Calculated properties

With HSE06, we obtain for MgCdTe2 in P-4m2 a computed least direct gap of 2.28 eV, a density of 4.68 g/cm³ and an energy above competing phases of 3 meV/atom.

With r²SCANh, we obtain for Mg4TeSe3 in P63mc a volume of 28 Å³ per atom.

With HSE06, we obtain for TlNO3 (thallium(I) nitrate) in Pnma, no. 62 a computed band gap of 4.4 eV.

Calculations on AsAuYb in P-62m, no. 189 with r2SCAN yield a shear modulus of 32 GPa and a Young's modulus of 85 GPa.

Calculations on Hf4I4Sn in Ibam, no. 72 with r²SCAN+rVV10 yield a volume of 31 Å³ per atom.

With r2SCAN, we obtain for Ba2Hg2I2O3 in P-1, no. 2 a formation energy of -1.6 eV per atom.

With r2SCAN, we obtain for Mg2PtZr7 in P4mm, no. 99 a net magnetic moment of 0.0 μB per atom.

With r²SCAN+D4, we obtain for As4S4·2H2O in P1, no. 1 a density of 2.82 g/cm³ and an energy above competing phases of 42 meV/atom.